YSc2In2N5(010) (space group Imm2, no. 44), thickness t = 4.6 Å; PBEsol0; ionization potential 4.83 eV
In3Ga3Se4Te2 (space group Cm, no. 8), ultrathin sheet, 2-layer; DFT (LDA) (remark: doubtful); ionization potential 5.48 eV